HfZrO4 (Pc), La on Zr's site next to Ti on Hf's site, an ordered alloy, in its lowest form at each charge by hybrid DFT (HSE06) (remark: the pair may not be bound; the supercell may bias an open shell's anisotropy; not checked against measurements) -> ε(-2/-3) − E_VBM at ΔV/V = -1.5% (hydrostatic) 5.407 eV, ε(-2/-3) − E_VBM at ΔV/V = +1.5% (hydrostatic) 5.247 eV, defect level E(-2/-3) − E_v, (001) biaxial strain of -2% 5.427 eV, defect level E(-2/-3) − E_v, (001) biaxial strain of +2% 5.239 eV, (-2/-3) charge transition level above the VBM at -1% strain under uniaxial stress along [100] 5.309 eV, (-2/-3) charge transition level above the VBM at +1% strain under uniaxial stress along [100] 5.334 eV
α-GaN, (Cd_Ga–Fe_Ga) defect complex, lowest formation energy configuration for each q by hybrid DFT (HSE06) (remark: its two charges lie on unlike sites or axes; not checked against measurements) -> ε(0/-1) − E_VBM at ΔV/V = -1.5% (hydrostatic) 0.828 eV, ε(0/-1) − E_VBM at ΔV/V = +1.5% (hydrostatic) 0.779 eV, defect level E(0/-1) − E_v, (001) biaxial strain of -2% 0.880 eV, defect level E(0/-1) − E_v, (001) biaxial strain of +2% 0.602 eV, (0/-1) charge transition level above the VBM at -1% strain under uniaxial stress along [100], most favorable defect orientation 0.815 eV, (0/-1) charge transition level above the VBM at +1% strain under uniaxial stress along [100], most favorable defect orientation 0.775 eV
rhombohedral LaAlO₃ (R3̄c, No. 167), (F_O–Sr_La) defect complex, lowest formation energy configuration for each q by hybrid DFT (HSE06) (remark: rough, as the host's stress is far from linear; the supercell may bias an open shell's anisotropy; depends on the cell's size; not checked against measurements) -> ε(+1/0) − E_VBM at ΔV/V = -1.5% (hydrostatic) 0.081 eV, ε(+1/0) − E_VBM at ΔV/V = +1.5% (hydrostatic) 0.104 eV
bromellite (BeO), (F_O–Li_Be) defect complex, lowest formation energy configuration for each q by hybrid DFT (HSE06) (remark: the pair may not be bound; not checked against measurements) -> ε(0/-2) − E_VBM at ΔV/V = -1.5% (hydrostatic) 8.673 eV, ε(0/-2) − E_VBM at ΔV/V = +1.5% (hydrostatic) 8.469 eV, defect level E(0/-2) − E_v, (001) biaxial strain of -2% 8.643 eV, defect level E(0/-2) − E_v, (001) biaxial strain of +2% 8.308 eV, (0/-2) charge transition level above the VBM at -1% strain under uniaxial stress along [100], most favorable defect orientation 8.579 eV, (0/-2) charge transition level above the VBM at +1% strain under uniaxial stress along [100], most favorable defect orientation 8.514 eV
4H-SiC, (Cᵢ–Cᵢ) defect complex, lowest formation energy configuration for each q by hybrid DFT (HSE06) (remark: not checked against measurements) -> ε(+2/+1) − E_VBM at ΔV/V = -1.5% (hydrostatic) 0.309 eV, ε(+2/+1) − E_VBM at ΔV/V = +1.5% (hydrostatic) 0.271 eV, defect level E(+2/+1) − E_v, (001) biaxial strain of -2% 0.305 eV, defect level E(+2/+1) − E_v, (001) biaxial strain of +2% 0.125 eV, (+2/+1) charge transition level above the VBM at -1% strain under uniaxial stress along [100], most favorable defect orientation 0.200 eV, (+2/+1) charge transition level above the VBM at +1% strain under uniaxial stress along [100], most favorable defect orientation 0.219 eV
m-HfO₂, (Nb_Hf–Fᵢ) defect complex, lowest formation energy configuration for each q by hybrid DFT (HSE06) (remark: the supercell may bias an open shell's anisotropy; not checked against measurements) -> ε(0/-1) − E_VBM at ΔV/V = -1.5% (hydrostatic) 4.002 eV, ε(0/-1) − E_VBM at ΔV/V = +1.5% (hydrostatic) 3.920 eV, defect level E(0/-1) − E_v, (001) biaxial strain of -2% 4.124 eV, (0/-1) charge transition level above the VBM at -1% strain under uniaxial stress along [100] 4.002 eV, (0/-1) charge transition level above the VBM at +1% strain under uniaxial stress along [100] 3.904 eV
Si-I, (S_Si–Niᵢ) defect complex, lowest formation energy configuration for each q by hybrid DFT (HSE06) -> ε(+1/0) − E_VBM at ΔV/V = -1.5% (hydrostatic) 0.478 eV, ε(+1/0) − E_VBM at ΔV/V = +1.5% (hydrostatic) 0.550 eV, defect level (+1/0) above E_v with -2% biaxial strain in the (001) plane, in the energetically preferred orientation 0.335 eV, defect level (+1/0) above E_v with +2% biaxial strain in the (001) plane, in the energetically preferred orientation 0.274 eV, (+1/0) charge transition level above the VBM at -1% strain under uniaxial stress along [110], most favorable defect orientation 0.416 eV, (+1/0) charge transition level above the VBM at +1% strain under uniaxial stress along [110], most favorable defect orientation 0.411 eV
beta-Ga2O3 (C2/m), Al on Ga's site next to Mg on Ga's site, in its lowest form at each charge by hybrid DFT (HSE06) (remark: the supercell may bias an open shell's anisotropy; not checked against measurements) -> ε(+1/0) − E_VBM at ΔV/V = -1.5% (hydrostatic) 0.496 eV, ε(+1/0) − E_VBM at ΔV/V = +1.5% (hydrostatic) 0.539 eV, defect level E(+1/0) − E_v, (001) biaxial strain of -2% 0.498 eV, defect level E(+1/0) − E_v, (001) biaxial strain of +2% 0.436 eV, (+1/0) charge transition level above the VBM at -1% strain under uniaxial stress along [100] 0.521 eV, (+1/0) charge transition level above the VBM at +1% strain under uniaxial stress along [100] 0.510 eV